Calculated properties

1. ordered Mg₀.₅Zn₀.₅Se [P-4m2], Mg-site Mn (Mn(Mg)), ordered compound, μ_i set to the pure elements: r2SCAN+rVV10 with HSE06 band edges (remark: not checked against measurements) midgap formation energy 0.98 eV, most stable charge state with the Fermi level at midgap 0.00 e
2. non-crystalline In-Zn oxide of metal composition In:Zn = 1:3, O atom (bonded to 2 In and 2 Zn; 3.70 Å from the defect) at an O vacancy holding one H (charge -1; as H on metal; the missing O was bonded to 1 In and 3 Zn; nearest metals Zn at 1.9 Å, Zn at 2.1 Å, Zn at 2.1 Å, In at 2.2 Å and Zn at 3.1 Å): r²SCAN (remark: such values missed their lab check; a learned potential made the glass; it may ionize in a larger cell; metals trap two of the electrons, and in HSE06 such forms are almost never as stable as charge +1) nuclear quadrupole coupling constant C_Q of ¹⁷O 2.80 MHz, EFG asymmetry parameter η 0.42
3. atomic N adsorbed on α-quartz SiO2(10-10) with 7.6 vicinal silanols per nm², coverage 0.76 per nm²: r2SCAN+rVV10 (remark: at best metastable, as a reacted form is lower in r2SCAN+rVV10; a bond of the surface opens) q_ads (Bader, net) -0.67 e, vacuum level shift upon adsorption -0.02 eV, absolute net spin population of the adsorbate from Hirshfeld analysis 0.68 μB
4. Si(111), with one H on each top Si atom, then modified (H replaced by Br: 5.2 per nm²), recoil ejection of SiBr from the surface, kick along the outward normal to the group SiBr as a whole, which has 3 Si-Si bonds to the surface and whose Si lies 2.23 Å below the highest atom, 1.15 nm² cell at 0 K, one trajectory after a recoil of 16.42 eV, the departing fragment being the kicked atoms with any ligands that hung on them, less any that have broken away: r2SCAN molecular dynamics normal kinetic energy of the departing fragment at 82.49 fs 6.60 eV, normal kinetic energy of the departing fragment at 95.69 fs 6.01 eV
5. N-adsorbed W(110) (θ = 4.7 N/nm², initially adsorbate-free surface), 0.85 nm² supercell: RPBE//r2SCAN+rVV10 (remark: r2SCAN+rVV10 missed its lab check on level shifts) electronic work function 4.96 eV, change in work function from the unmodified surface 0.31 eV
6. glassy In₂O₃, reaction In-O + CH3OH → In-OCH3 + H-O of one molecule with one In-O bond, a single bond of length 2.23 Å selected for low TS energy, target In bound to 5 O, departing O bound to 4 In at 95°, 109° and 111° from the bond: PBE0-D3(BJ) on r2SCAN+rVV10 geometries (remark: a learned potential made the glass) computed band gap at Γ of the host cell before the molecule is added 2.79 eV
7. Ta₅N₆ [P6₃/mcm], Ta-site Ti (Ti(Ta)), lowest-energy inequivalent site: RPBE on r2SCAN geometries (remark: not checked against measurements) heat of solution of titanium (references: bulk Ti and bulk Ta) -1.68 eV
8. monoclinic ZrO2 [P21/c], Al on Zr's site next to Si on Zr's site, charge 0, spin 1/2, about C1 symmetry, nucleus: Zr with 7 O at 2.04 to 2.36 Å, 2.16 Å from the atom with the most spin: DD-PBE0 on HSE06 geometries (remark: a lower, rearranged state exists; the isotropic part is numerically unsure by about 3 MHz; the isotropic part lacks core polarization) ⁹¹Zr isotropic hyperfine coupling constant 7.88 MHz
9. adsorbed SiH₃SiH₂SiH₂ on the silicon-terminated (110) surface of Mo₃Si already bearing 3.7 N(CH₃)₂ per square nanometer, supercell area of 1.35 nm²: rev-vdW-DF2 (remark: this method missed its lab check on clean surfaces; the layer rearranges into a higher form than its reference, and a lower one may exist; the search may have missed a lower arrangement of the layer) formation energy referenced to gas-phase SiH₄ and H₂ -1.53 eV
10. reconstructed NH₂,NH-terminated amorphous Si₃N₄ after addition of HF at 5.2 per nm², recoil ejection of NH3 from the surface, non-covalently held NH₃, kicked as one body along the outward normal with 0.5899 eV, N depth 2.21 Å from the topmost atom, 1.16 nm² cell, 0 K, one trajectory: r2SCAN molecular dynamics (remark: may be off, as the trajectory didn't conserve energy well; a learned potential made the glass) magnetisation integrated within the NH₃ group's atomic spheres at t = 181.3 fs 0.00 μB, magnetisation integrated within the NH₃ group's atomic spheres at t = 214.3 fs 0.00 μB
11. zincblende AlP [F-43m], Ag in an interstitial position (Agᵢ), using elemental reference phases for the atomic chemical potentials: HSE (remark: a lower state may be missing; not checked against measurements) midgap formation energy 1.90 eV, most stable charge state with the Fermi level at midgap 1 e, E_form at the VBM (q = +1) 0.76 eV
12. the gas-phase protolysis Hf(NH2)2Cl2 + NH3 → Hf(NH2)3Cl + HCl: ωB97X-D3(BJ) molar reaction entropy Δ_rS at T = 298 K and p = 1 bar -8.1 J/(mol K), ΔZPE_rxn -10.2 kJ/mol
13. amorphous Ni₅₀Zr₅₀ with one added Na atom, relaxed from the largest voids, site-averaged: RPBE on r2SCAN geometries (remark: not checked against measurements; a learned potential made the glass) incorporation energy with respect to bulk Na 2.10 eV
14. reaction Ir(EtCp)(cod)* → Ir(EtCp)* + cod* on Ir(111) precovered with 5.6 CO per nm², 1.61 nm² cell, cod: 1,5-cyclooctadiene: harmonic transition-state theory on rev-vdW-DF2 (remark: this method missed its lab check on clean surfaces' barriers; the barrier may be too high, as the path starts above the reactants' lowest state; DFT didn't follow the whole path; may be too fast, as any rise to the separated fragments isn't counted) log10 k_f(200 °C) in s⁻¹ -9.5, log10 k_f(300 °C) in s⁻¹ -5.6, log10 k_f(400 °C) in s⁻¹ -2.9, log10(s_r) at 300 °C, with s_r the reactive sticking coefficient without blocking by the layer -12.0
15. bare RuO2(110), ordered monolayer of the amine C4H11N (R-NH2 → RNH2*, R = butyl): r2SCAN+rVV10 on rev-vdW-DF2 geometries (remark: this kind of calculation missed its lab check; r2SCAN+rVV10's magnetism here may be an artefact; at one density or more, without spin, though the layer may be magnetic) molecular areal density of lowest energy per molecule (candidates 2.55, 3.4 and 5.1) 2.55 molecules/nm²
16. alpha-Al₂O₃, Zr–Zn complex (Zr(Al)–Zn(Al)), charge +1, spin 1/2, about C1 symmetry, nucleus: O with 3 Al at 1.86 to 2.02 Å, with the most spin: r2SCAN on HSE06 geometries (remark: in a test radical the isotropic part was over 25% off the all-electron value) a_iso(¹⁷O) -76.4 MHz, ¹⁷O dipolar hyperfine coupling T (A∥ = a_iso + 2T) -91.2 MHz